Calculated properties

Q: What does LDA give for AsTe (Fm-3m)?
A: The formation energy from the elements is 0.06 eV/atom.

Task: estimate the GGA-PBEsol result for FeRuS₄ (P2/m, monoclinic).
Answer: isotropic aggregate VS 4.678 km s⁻¹ and Debye temperature (elastic) 638.3 K

Task: estimate the GGA-PBE result for CoPd₂PtSi₄ (Pm, monoclinic) (+0.75% axial strain in the [001] direction).
Answer: volume 14.3 Å^3/atom

Q: What does PBE+D3(BJ) give for CdO₂Sn (P2₁/m, monoclinic)?
A: The formation energy from the elements is -1.14 eV/atom.

Q: What does GGA-PBEsol give for Fe₄TiY (F4̄3m, cubic) (using the YHfFe₄ cell parameters) (remark: doubtful)?
A: The total magnetic moment per atom is 1.01 μB/atom.

Q: What does WC give for Cl₂V (C2/m, monoclinic)?
A: The total magnetic moment per atom is 0.00 μB/atom.

Task: estimate the RPBE result for C₂HfNb (P4/mmm, tetragonal).
Answer: volume 12.1 Å^3/atom

Q: What does GGA-PBEsol give for Si4CGe3 (Amm2) (+1% uniaxial strain along [010])?
A: The a-axis length is 3.677 Å, the lattice constant b is 7.593 Å, the lattice constant c is 10.52 Å, the density is 3.869 g/cm3, the avg. NN distance rNN is 2.206 Å and the shortest C–neighbor distance in the first coordination shell is 2.104 Å.

Q: What does GW (G0W0@PBE) give for GeO₈SiSn₂ (Pm, monoclinic) (+1.5% (001) biaxial strain)?
A: The calculated bandgap energy is 2.56 eV.

Q: What does GGA-PBEsol give for Zr3Cu2Zn (Fd-3m) (at 9 GPa)?
A: The volume is 15.8 Å^3/atom.

Task: estimate the MEAM (force field) result for Cu₅Pt (Cmmm, orthorhombic) (uniaxial strain ∥ [001]: +2%, transverse dimensions constant).
Answer: strain energy 2.795 meV per atom and uniaxial stress (tension positive) 3.542 GPa

Task: estimate the rev-vdW-DF2 result for zincblende GaN (F4̄3m, cubic).
Answer: calculated minimum direct band gap 1.548 eV
As measured, GaN (F-43m) has a band gap of 3.3 eV (zincblende, 0 K).

Task: estimate the revTPSS result for Co₆GeSiTa (P6̄, hexagonal) (without spin polarization).
Answer: near-Fermi-level density of states (DOS, window half-width ≈ 0.2 eV) 1.229 states/eV per atom

Task: estimate the GGA-PBEsol result for Al2PAs (P3m1).
Answer: static dielectric constant ε0 11.1

Q: What does PET-MAD-S 1.6 (machine-learned potential) give for Pb₂S₃Sn (Immm, orthorhombic) ((001) biaxial strain, ε∥ = +4.5%, ε⊥ = 0)?
A: The strain energy is 38.48 meV per atom and the average in-plane normal stress (+ tensile, − compressive) is 4.751 GPa.

Q: What does SCAN give for SnPb4Ge5 (Imm2)?
A: The near-Fermi-level density of states (DOS, window half-width ≈ 0.2 eV) is 0.145 states/eV per atom.